DFT results

With DFT (r2SCAN), we obtain for spinel LiV<sub>2</sub>O<sub>4</sub> a magnetization M of 0.43 μ_B/atom. With DFT (PBEsol), we obtain for face-centered cubic Ru an avg. NN distance r<sub>NN</sub> of 2.663 Å, a cell parameter a of 3.767 Å and an average nearest-neighbor distance at the 12-coordinate Ru site of 2.663 Å. With r²SCAN+D4, we obtain for rhombohedral SrAu<sub>4</sub>CTe in R3m (remark: doubtful: it includes the strain energy of another functional's geometry) a heat of formation of 0.26 eV/atom. Calculations on PbB2SnO6 in R-3 with DFT (PBE) yield a heat of formation of -1.98 eV/atom. Calculations on AlBP2 in P-6m2 (at 3 GPa) with DFT (r2SCAN) yield a computed band gap of 0.00 eV. Calculations on orthorhombic HfWO<sub>5</sub> in Pmm2 (+1% biaxial strain in the (001) plane) with DFT (PBEsol) yield a volume per atom of 14.3 Å^3/atom. With HSE06@PBE, we obtain for rhombohedral In<sub>2</sub>GaAlO<sub>6</sub> in R3 (-4.5% biaxial strain in the (0001) plane, other dimensions held) a computed band gap of 4.41 eV. Calculations on orthorhombic NiCu in Pmmn with DFT (PBEsol) yield a volume per atom of 10.9 Å^3/atom. With GW (G₀W₀@PBE), we obtain for tetragonal BiOCl in P4/nmm a computed minimum direct band gap of 3.723 eV. In experiments on it, the smallest direct gap is 3.5 eV (298 K, optical absorption). Calculations on tetragonal K<sub>2</sub>SnBr<sub>6</sub> (+2% uniaxial strain along [100]) with HSE06@PBE yield a computed band gap of 2.56 eV. Calculations on Ag12Sn3Sb in Pmm2 with MACE-MPA-0 (machine-learned potential) yield a heat of formation of -0.02 eV/atom. With DFT (PBEsol), we obtain for tetragonal SrCaHf<sub>2</sub>O<sub>6</sub> in P4/mmm (remark: doubtful) an orientationally averaged effective hole mass (harmonic average) of 1.233 mₑ. With DFT (PBEsol), we obtain for tetragonal VSiO<sub>4</sub> in I4<sub>1</sub>md a heat of formation of -2.59 eV/atom. Calculations on orthorhombic Sr<sub>2</sub>HfZrO<sub>6</sub> in Pmma with DFT (PBEsol) yield a CBM effective mass of 0.60 mₑ. With DFT (PBE), we obtain for hexagonal SiSb in P-6m2 a volume per atom of 22.0 Å^3/atom. Calculations on monoclinic Ba<sub>2</sub>LaSbO<sub>6</sub> in C2/m with PW91 yield a volume per atom of 16.8 Å^3/atom. With SevenNet-l3i5 (machine-learned potential), we obtain for SnPbZr2O6 in Pmm2 (-0.75% uniaxial strain along [010]) a volume per atom of 15.1 Å^3/atom. Calculations on BaPbO2S in P4/mmm (at 4.5 GPa) with DFT (PBE) yield a volumetric strain of -5.524 %. Calculations on monoclinic TaPt<sub>3</sub>S<sub>6</sub>Se<sub>2</sub> in P2/m (-1% biaxial strain in the (100) plane) with PBE+D3(BJ) (remark: doubtful: the average over energy may be far from the value at the Fermi level itself, and can even change the other way) yield an average DOS within approximately ±0.4 eV of the Fermi level of 0.324 states/eV per atom. Calculations on TaCu in Pm-3m (started as P4/mmm) with ADP (force field) (remark: without LO-TO splitting) yield a highest optical phonon frequency at Γ of 220 cm^-1. Calculations on tetragonal Pb<sub>2</sub>ZrHfO<sub>6</sub> in P4mm with TASK yield an orientationally averaged effective hole mass (harmonic average) of 0.650 mₑ. With DFT (PBEsol), we obtain for FeO in P42/mmc (remark: not the ground state; doubtful: it includes the strain energy of another functional's geometry) an energy relative to the rock-salt phase of -69.10 meV per atom. Calculations on trigonal ordered Sc<sub>0.5</sub>Al<sub>0.5</sub>N in P3m1 with GW (G₀W₀@PBE) yield a computed band gap of 4.08 eV. Calculations on orthorhombic BaSrTi<sub>2</sub>O<sub>6</sub> in Amm2 (+1% uniaxial strain along [100]) with PET-MAD-S 1.6 (machine-learned potential) yield a volume per atom of 12.5 Å^3/atom. Calculations on W2MoCrN4 in P3m1 with DFT (PBE) (remark: doubtful) yield an average DOS within approximately ±0.2 eV of the Fermi level of 0.469 states/eV per atom. With DFT (PBE), we obtain for rhombohedral YSc<sub>2</sub>Ga<sub>2</sub>N<sub>5</sub> in R-3m a volume per atom of 11.5 Å^3/atom. With DFT (PBEsol), we obtain for hexagonal La<sub>2</sub>O<sub>2</sub>S (+2.4% biaxial strain in the (10-10) plane, other dimensions held) an avg. NN distance r<sub>NN</sub> of 2.545 Å, a shortest center-to-vertex distance in the S coordination polyhedron of 3.052 Å and a longest S bond length in the first coordination shell of 3.085 Å. Calculations on La3Sn4 in Cmcm (-1.5% uniaxial strain along [010]) with MACE-MPA-0 (machine-learned potential) yield an energy relative to the unstrained structure of 1.612 meV per atom and a uniaxial stress (tension positive) of -1.121 GPa. Calculations on orthorhombic PtAgPb in Imma with DFT (PBE) yield a volume per atom of 21.0 Å^3/atom. Calculations on TiNbMo2 in Imm2 with DFT (PBEsol) yield a cell parameter a of 3.157 Å, a length of lattice vector b of 4.418 Å, a unit-cell edge length c of 9.106 Å, a density ρ of 8.700 g/cm^3 and an avg. NN distance r<sub>NN</sub> of 2.692 Å. Calculations on rhombohedral V<sub>2</sub>Te<sub>3</sub> in R-3 (+2% biaxial strain in the (0001) plane, other dimensions held) with DFT (PBE) yield an average DOS within approximately ±0.2 eV of the Fermi level of 1.016 states/eV per atom, a spin polarisation in the vicinity of the Fermi level of 94.76 %, a highest spin magnetic moment among all atomic sites of 2.083 μ_B, an energy relative to the unstrained structure of 6.765 meV per atom and a mean in-plane stress σ<sub>∥</sub> (positive = tensile) of 2.072 GPa. Calculations on cubic VNi<sub>2</sub>Pb in Fm-3m with PET-OMat-S (machine-learned potential) (remark: without LO-TO splitting) yield a highest optical phonon frequency at Γ of 169 cm^-1.